Calculated properties

GeSi2O6 (space group C2, #5), Vac_Ge^{0} center, 36-atom cell, from the pure elements; DFT (PBEsol); energy of formation 12.96 eV
CrMo3N4 (space group P-3m1, #164), N_i^{0} center, 32-atom cell, from the pure elements; DFT (r2SCAN) (remark: doubtful: it includes the strain energy of another functional's geometry); energy of formation 1.75 eV
ordered AlP0.75As0.25 (space group Amm2, #38), Cu_i^{0} center, 32-atom cell, from the pure elements; revPBE (remark: doubtful: it includes the strain energy of another functional's geometry); energy of formation 1.94 eV
Ag2BaO2 (space group I4_1/amd, #141), Vac_Ag^{0} center, 30-atom cell, from the pure elements; DFT (PBEsol); energy of formation 1.08 eV
ScNbS2Se2 (space group P3m1), neutral S interstitial, 24-atom cell, from the pure elements; PET-OMAD-S (machine-learned potential) (remark: doubtful: it includes the strain energy of another functional's geometry); energy of formation -0.69 eV
Ga2TlLa3Mg3 (space group P3, #143), Ga_Mg^{0} center, 27-atom cell, from the pure elements; DFT (PBE); energy of formation -0.06 eV
Y4AsO4Cl (space group P2/m, #10), Vac_Y^{0} center (site 2 of 2), 30-atom cell, from the pure elements; MACE-MPA-0 (machine-learned potential); energy of formation 5.15 eV
WO3 (space group Cmcm), neutral W vacancy, 32-atom cell, W-rich; DFT (r2SCAN); energy of formation 14.36 eV
BiSb3Se3Te3 (space group Cm), neutral Se vacancy (next to 6 Sb), 30-atom cell, from the pure elements; BLYP+D3 (remark: doubtful: it includes the strain energy of another functional's geometry); energy of formation 1.99 eV
FeLaSi (space group P4/nmm, #129), Vac_Fe^{0} center, 24-atom cell, from the pure elements; DFT (PBEsol); energy of formation 1.53 eV
Ga3In3PAs5 (space group Pmm2, #25), Vac_As^{0} center (site 1 of 3), 24-atom cell, from the pure elements; DFT (PBEsol) (remark: doubtful); energy of formation 2.33 eV
ordered RbCaAs0.5Sb0.5 (space group P4mm, #99), As_Sb^{0} center, under +1.5% of biaxial strain in the (001) plane, 24-atom cell, from the pure elements; DFT (PBEsol); energy of formation -0.12 eV
half-Heusler NiYSb, Ni_Sb^{0} center, 24-atom cell, from the pure elements; DFT (PBEsol) (remark: doubtful); energy of formation 3.89 eV
stannite-type SnHgCu2Se4, Vac_Se^{0} center, 32-atom cell, from the pure elements; DFT (PBEsol) (remark: doubtful); energy of formation 1.68 eV
CuPt-type In0.5Al0.5P, P_In^{0} center, 28-atom cell, from the pure elements; MACE-MPA-0 (machine-learned potential); energy of formation 1.64 eV
ZrHfCN (space group R3m, #160), Vac_C^{0} center, 28-atom cell, from the pure elements; PET-OMat-S (machine-learned potential); energy of formation 1.90 eV
InSc6N7 (space group C2/m, #12), Vac_N^{0} center (site 2 of 4), 28-atom cell, from the pure elements; SevenNet-l3i5 (machine-learned potential); energy of formation 2.34 eV
Sc2InAlN4 (space group Cm), neutral Sc-on-Al antisite, 32-atom cell, from the pure elements; r²SCAN+rVV10 (remark: doubtful: it includes the strain energy of another functional's geometry); energy of formation -2.18 eV
palladium diarsenide (space group I4/mmm, #139), As_i^{0} center, 27-atom cell, As-rich; PBE+D3(BJ); energy of formation 1.25 eV
Sn2GeSiO8 (space group I-4), neutral Ge-on-Sn antisite (4-fold site), 24-atom cell, from the pure elements; DFT (PBEsol); energy of formation 1.14 eV
InGa3P2As2 (space group Pmm2), neutral P vacancy (next to 2 Ga and 2 In), under +1% of biaxial strain in the (001) plane ({001} on the underlying tetragonal axes), 32-atom cell, from the pure elements; DFT (PBE) (remark: doubtful: it includes the strain energy of another functional's geometry); energy of formation 2.41 eV
GeSi2N4 (space group P2_1/m, #11), Si_Ge^{0} center, 28-atom cell, from the pure elements; PBE+D3(BJ) (remark: doubtful: it includes the strain energy of another functional's geometry); energy of formation -2.36 eV
InScSi2O7 (space group C2, #5), Vac_O^{0} center (site 3 of 4), 33-atom cell, from the pure elements; MACE-MPA-0 (machine-learned potential); energy of formation 5.60 eV
TaSiC2 (space group P3m1, #156), Vac_Ta^{0} center, 36-atom cell, from the pure elements; DFT (r2SCAN); energy of formation 2.53 eV
W2NbCN2 (space group P-6m2, #187), Vac_W^{0} center, 24-atom cell, from the pure elements; DFT (r2SCAN) (remark: doubtful: it includes the strain energy of another functional's geometry); energy of formation 2.67 eV
trigonal elemental selenium (space group P3_221, #154), Vac_Se^{0} center, 27-atom cell, from the pure elements; DFT (LDA) (remark: doubtful: it includes the strain energy of another functional's geometry); energy of formation 1.45 eV
CrNaSe2 (space group R-3m, #166), Vac_Na^{0} center, 28-atom cell, from the pure elements; PET-OMat-S (machine-learned potential); energy of formation 1.70 eV
AlVLi2O4 (space group Pmmn, #59), Va_Li^{0} center, 32-atom cell, from the pure elements; DFT (PBEsol); energy of formation 1.34 eV
Zn2SSe (space group P3m1), neutral Zn vacancy (site 4 of 6), 48-atom cell, from the pure elements; r²SCAN+rVV10 (remark: doubtful); energy of formation 4.04 eV
InGaSe2, neutral Ga vacancy in a sheet, 32-atom cell, from the pure elements; DFT (PBE); energy of formation 2.37 eV
HfTaCN (space group R3m), neutral Hf-on-Ta antisite, 28-atom cell, from the pure elements; DFT (r2SCAN) (remark: doubtful: it includes the strain energy of another functional's geometry); energy of formation -1.33 eV
CuAuO (space group Cmme, #67), Vac_Au^{0} center, 24-atom cell, from the pure elements; DFT (PBEsol) (remark: doubtful); energy of formation -0.25 eV